Simulation summary

Crystal; Space group; Functional; Remark; net magnetization [μ_B/atom]
Ra₇Ba₂₅O₃₂ (radium barium oxide); Pm3̄m; DFT-r2SCAN; -; 0.00
NaLiPtSb (sodium lithium platinum antimonide); F4̄3m; r2SCAN+rVV10; -; 0.00
Na₇Dy₃Cl₁₆ (sodium dysprosium chloride); P1̄; DFT-r2SCAN; 4f moments left out; 0.00
InAlI4; I-42m; HSE06+D3; -; 0.00